The Gd_{Zn} defect in MgZn4S5 (P3m1, No. 156) (site 1b at 1/3 2/3 0.1) was studied in r2SCAN with HSE06 band edges (remark: further charges may be stable), where its number of unpaired non-4f electrons (q = +1) equals 0.00 and its number of unpaired non-4f electrons (q = 0) equals 1.
Within r2SCAN+rVV10 with HSE06 band edges, the Zn_{Tb} defect in CsTbZnSe3 (Cmcm, No. 63) is found to have a number of unpaired non-4f electrons (q = +1) of 0.00, a number of unpaired non-4f electrons (q = 0) of 1 and a number of unpaired non-4f electrons (q = -1) of 0.00.
The Ga_{Pr} defect in cuspidine-type Pr4Ga2O9 (site 4e at 0.17 0.62 0.57) was studied in r2SCAN with HSE06 band edges, where its number of unpaired non-4f electrons (q = +3) equals 1, its number of unpaired non-4f electrons (q = +2) equals 0.00, its number of unpaired non-4f electrons (q = 0) equals 0.00 and its number of unpaired non-4f electrons (q = -2) equals 0.00.
The Mg_{Tb} defect in xenotime TbPO4 was studied in r2SCAN with HSE06 band edges (remark: further charges may be stable), where its number of unpaired non-4f electrons (q = 0) equals 1 and its number of unpaired non-4f electrons (q = -1) equals 0.00.
Within r2SCAN with HSE06 band edges, the Pm_{Ga} defect in GaAlN2 (P3m1, No. 156) is found to have a number of unpaired non-4f electrons (q = +1) of 1 and a number of unpaired non-4f electrons (q = 0) of 0.00.
The Mg_{Dy} defect in B-type Dy2O3 (site 4i at 0.47 0 0.19) was studied in r2SCAN with HSE06 band edges, where its number of unpaired non-4f electrons (q = +1) equals 0.00, its number of unpaired non-4f electrons (q = 0) equals 1 and its number of unpaired non-4f electrons (q = -1) equals 0.00.
Tm on Ba's site in BaSnSi3O9 (P-6c2) was studied in r2SCAN with HSE06 band edges, where its number of unpaired non-4f electrons (q = +1) equals 0.00, its number of unpaired non-4f electrons (q = 0) equals 1 and its number of unpaired non-4f electrons (q = -1) equals 0.00.
The V_{Er} defect in CsErZnSe3 (Cmcm, No. 63) was studied in r2SCAN+rVV10 with HSE06 band edges (remark: further charges may be stable), where its number of unpaired non-4f electrons (q = +1) equals 0.00, its number of unpaired non-4f electrons (q = -1) equals 0.00, its number of unpaired non-4f electrons (q = -2) equals 1 and its number of unpaired non-4f electrons (q = -3) equals 0.00.